palladium (Fm$\bar{3}$m), Rh_Pd at the 1/2⟨110⟩ edge dislocation, 1/2⟨110⟩(111) slip system, dislocation line along ⟨112⟩, one defect every 9.5 Å along the dislocation by PBEsol => distance between Rh and its closest neighboring atom in the bulk 2.72 Å, Löwdin atomic charge on Rh (bulk) 0.14 e
Rh interstitial in a-SrTiO$_{3}$, total cell charge +3, mean over cells of the lowest-energy site by r²SCAN (remark: this method missed its lab check; a learned potential made the glass) => d$_{NN}$ of Rh 1.96 Å